DFT results

NaLaZr2O6 (space group I-42m) by rev-vdW-DF2 (remark: doubtful: it includes the strain energy of another functional's geometry) → formation energy from the elements -3.39 eV atom⁻¹
NaLiTe (space group P4/nmm) by DFT (r2SCAN) → formation energy from the elements -1.17 eV atom⁻¹